Simulation summary

At the r2SCAN+rVV10 level, C2HK5N4 in P4/ncc shows a calculated volume deformation potential of the minimum direct band gap of -5.02 eV and a B of 30.1 GPa.

At the DFT (r2SCAN) level, TlH5P2O8 in C2/c, No. 15 shows a calculated volume deformation potential of the minimum direct band gap of -6.30 eV and a B of 20.2 GPa.

According to r2SCAN+rVV10, W2MoSe6 in P3m1, No. 156 has a calculated volume deformation potential of the minimum direct band gap of -0.98 eV and a B of 34.8 GPa.

At the r2SCAN+U level, quadruple perovskite LuCu3Fe4O12 shows a calculated volume deformation potential of the minimum direct band gap of 1.74 eV, a log-log slope of magnetic moment versus volume of 0.14 and a B of 213 GPa.